r2SCAN gives the Au-Cu-Al compound Au<sub>2</sub>CuAl [#12] a formation energy of -0.3 eV/atom.
r2SCAN predicts that the Mg-Zr-Zn-In compound MgZrZnIn [#47] has a bulk modulus of 84 GPa.
r2SCAN predicts that the La-Al compound La<sub>4</sub>Al<sub>13</sub> [#12] has a volume of 22 Å³/atom.
r2SCAN gives the hafnium nickel silicide HfNiSi [#216] a distance to the next valence band of 0.00 eV.
r²SCAN+U gives the barium cobalt niobium oxide Ba<sub>8</sub>CoNb<sub>6</sub>O<sub>24</sub> [#164] a field gradient Vzz (Co) of 9.69 ×10²¹ V/m², a field gradient's asymmetry (Co) of 0.11, a quadrupole coupling size (Co) of 98.4 MHz and a highest NQR line (Co) of 21.1 MHz.
r2SCAN gives the calcium scandium niobium nitride Ca<sub>4</sub>ScNb<sub>3</sub>N<sub>8</sub> [#166] a mean Bader basin volume (Ca) of 11.3 Å³, a mean Bader basin volume (Sc) of 8.7 Å³, a mean Bader basin volume (Nb) of 10.7 Å³ and a mean Bader basin volume (N) of 13.8 Å³.
r²SCAN+U predicts that the actinium neptunium titanium oxide AcNpTiO<sub>6</sub> [#149] has a nearest neighbours (Ti–O) of 1.98 Å, a nearest neighbours (Np–O) of 2.13 Å and a nearest neighbours (Ac–O) of 2.55 Å.
r2SCAN predicts that Ti3Au4 [I4/mmm] has a net magnetic moment of 0.1 μB/atom.